Calculated properties

We ran r2SCAN+rVV10 on Si65N30O5 glass (at.%, ρ = 2.504 g/cm³) (remark: a learned potential made the glass; this method failed its lab check; its conductivities tend to be low) and found that its Allen-Feldman thermal conductivity at 300 K is 0.845 W/(m K) and its thermal diffusivity at 300 K is 0.470 mm²/s.

We ran r2SCAN+rVV10 on (Nb2O5)0.78(La2O3)0.22 glass (remark: a learned potential made the glass; this method failed its lab check; its conductivities tend to be low) and found that its Allen-Feldman thermal conductivity at 300 K is 0.733 W/(m K) and its thermal diffusivity at 300 K is 0.335 mm²/s.

When (TiO2)0.554(HfO2)0.316(Ta2O5)0.13 glass is calculated with r2SCAN+rVV10 (remark: a learned potential made the glass; this method failed its lab check; its conductivities tend to be low), the Allen-Feldman thermal conductivity at 300 K is 0.859 W/(m K) and the thermal diffusivity at 300 K is 0.344 mm²/s.

We ran r2SCAN+rVV10 on In10Ge5S85 glass (at.%) (remark: a learned potential made the glass; this method failed its lab check; its conductivities tend to be low) and found that its Allen-Feldman thermal conductivity at 300 K is 0.170 W/(m K) and its thermal diffusivity at 300 K is 0.123 mm²/s.

We ran r2SCAN+rVV10 on amorphous Hf53La19Y19Si9 oxide (remark: a learned potential made the glass; this method failed its lab check; its conductivities tend to be low) and found that its Allen-Feldman thermal conductivity at 300 K is 0.786 W/(m K) and its thermal diffusivity at 300 K is 0.333 mm²/s.

We ran r2SCAN+rVV10 on (Ta2O5)0.39(TiO2)0.412(Nb2O5)0.081(SiO2)0.118 glass (remark: a learned potential made the glass; this method failed its lab check; its conductivities tend to be low) and found that its Allen-Feldman thermal conductivity at 300 K is 0.770 W/(m K) and its thermal diffusivity at 300 K is 0.340 mm²/s.

We ran r2SCAN+rVV10 on (Ta2O5)0.279(Al2O3)0.271(HfO2)0.45 glass (remark: a learned potential made the glass; this method failed its lab check; its conductivities tend to be low) and found that its Allen-Feldman thermal conductivity at 300 K is 0.761 W/(m K) and its thermal diffusivity at 300 K is 0.323 mm²/s.

When (Al2O3)0.681(SiO2)0.319 glass is calculated with r2SCAN+rVV10 (remark: a learned potential made the glass; this method failed its lab check; its conductivities tend to be low), the Allen-Feldman thermal conductivity at 300 K is 1.34 W/(m K) and the thermal diffusivity at 300 K is 0.574 mm²/s.

We ran r2SCAN+rVV10 on (SiO2)0.823(TiO2)0.135(Al2O3)0.042 glass (remark: a learned potential made the glass; this method failed its lab check; its conductivities tend to be low) and found that its Allen-Feldman thermal conductivity at 300 K is 0.915 W/(m K) and its thermal diffusivity at 300 K is 0.538 mm²/s.

When Se60S30As10 glass is calculated with r2SCAN+rVV10 (remark: a learned potential made the glass; this method failed its lab check; its conductivities tend to be low), the Allen-Feldman thermal conductivity at 300 K is 0.129 W/(m K) and the thermal diffusivity at 300 K is 0.0994 mm²/s.

We ran r2SCAN+rVV10 on Si0.7Ca0.24Ba0.06O0.406N0.863 glass (remark: a learned potential made the glass; this method failed its lab check; its conductivities tend to be low) and found that its Allen-Feldman thermal conductivity at 300 K is 0.948 W/(m K) and its thermal diffusivity at 300 K is 0.475 mm²/s.

When Hf0.5Ba0.24Si0.18La0.08O0.824N0.597 glass is calculated with r2SCAN+rVV10 (remark: a learned potential made the glass; this method failed its lab check; its conductivities tend to be low), the Allen-Feldman thermal conductivity at 300 K is 0.555 W/(m K) and the thermal diffusivity at 300 K is 0.275 mm²/s.

We ran r2SCAN+rVV10 on As17Sb23P9Se51 glass (at.%) (remark: a learned potential made the glass; this method failed its lab check; its conductivities tend to be low) and found that its Allen-Feldman thermal conductivity at 300 K is 0.160 W/(m K) and its thermal diffusivity at 300 K is 0.117 mm²/s.

We ran r2SCAN+rVV10 on (SiO2)0.726(Al2O3)0.274 glass (remark: a learned potential made the glass; this method failed its lab check; its conductivities tend to be low) and found that its Allen-Feldman thermal conductivity at 300 K is 0.985 W/(m K) and its thermal diffusivity at 300 K is 0.521 mm²/s.

When amorphous Ta80Al12Nb8 oxide is calculated with r2SCAN+rVV10 (remark: a learned potential made the glass; this method failed its lab check; its conductivities tend to be low), the Allen-Feldman thermal conductivity at 300 K is 0.666 W/(m K) and the thermal diffusivity at 300 K is 0.306 mm²/s.

We ran r2SCAN+rVV10 on Hf0.74Al0.18La0.08O1.247N0.416 glass (remark: a learned potential made the glass; this method failed its lab check; its conductivities tend to be low) and found that its Allen-Feldman thermal conductivity at 300 K is 0.766 W/(m K) and its thermal diffusivity at 300 K is 0.317 mm²/s.

We ran r2SCAN+rVV10 on Si36As28Se36 glass (at.%) (remark: a learned potential made the glass; this method failed its lab check; its conductivities tend to be low) and found that its Allen-Feldman thermal conductivity at 300 K is 0.185 W/(m K) and its thermal diffusivity at 300 K is 0.138 mm²/s.

We ran r2SCAN+rVV10 on Ge35Sb26Se39 glass (at.%) (remark: a learned potential made the glass; this method failed its lab check; its conductivities tend to be low) and found that its Allen-Feldman thermal conductivity at 300 K is 0.181 W/(m K) and its thermal diffusivity at 300 K is 0.128 mm²/s.

When Sb24Te28Se28S20 glass (at.%) is calculated with r2SCAN+rVV10 (remark: a learned potential made the glass; this method failed its lab check; its conductivities tend to be low), the Allen-Feldman thermal conductivity at 300 K is 0.147 W/(m K) and the thermal diffusivity at 300 K is 0.115 mm²/s.

When Si35Se65 glass (at.%) is calculated with r2SCAN+rVV10 (remark: a learned potential made the glass; this method failed its lab check; its conductivities tend to be low), the Allen-Feldman thermal conductivity at 300 K is 0.173 W/(m K) and the thermal diffusivity at 300 K is 0.147 mm²/s.

When amorphous Si89Zr11 oxynitride with 40% N is calculated with r2SCAN+rVV10 (remark: a learned potential made the glass; this method failed its lab check; its conductivities tend to be low), the Allen-Feldman thermal conductivity at 300 K is 0.979 W/(m K) and the thermal diffusivity at 300 K is 0.505 mm²/s.

We ran r2SCAN+rVV10 on (TiO2)0.89(Nb2O5)0.047(PbO)0.063 glass (remark: a learned potential made the glass; this method failed its lab check; its conductivities tend to be low) and found that its Allen-Feldman thermal conductivity at 300 K is 1.08 W/(m K) and its thermal diffusivity at 300 K is 0.421 mm²/s.

We ran r2SCAN+rVV10 on (Ta2O5)0.835(TiO2)0.165 glass (remark: a learned potential made the glass; this method failed its lab check; its conductivities tend to be low) and found that its Allen-Feldman thermal conductivity at 300 K is 0.689 W/(m K) and its thermal diffusivity at 300 K is 0.310 mm²/s.

We ran r2SCAN+rVV10 on amorphous Hf62La38 oxynitride with 47% N (remark: a learned potential made the glass; this method failed its lab check; its conductivities tend to be low) and found that its Allen-Feldman thermal conductivity at 300 K is 0.729 W/(m K) and its thermal diffusivity at 300 K is 0.337 mm²/s.